Computed values

At the HSE06 level, Li6AgF12 (R-3) shows a calculated direct band gap of 0.33 eV.
At the r2SCAN+rVV10 level, Fr4NpO5 (I4) shows an energy above the hull (EAH) of 0.0 meV per atom, a mass density of 8.11 g/cm3 and a ΔH_f (incl. SOC) of -2.280 eV/atom.
At the r2SCAN level, Hf4Pd3Pt (Pm) shows a mean Bader atomic volume of hafnium of 14.1 Å³, a mean Bader atomic volume of palladium of 22.3 Å³ and a mean Bader atomic volume of platinum of 25.1 Å³.
According to r2SCAN, Zr6Co2N (P2_1/c) has a mean Bader atomic volume of zirconium of 17.5 Å³, a mean Bader atomic volume of cobalt of 22.5 Å³ and a mean Bader atomic volume of nitrogen of 12.3 Å³.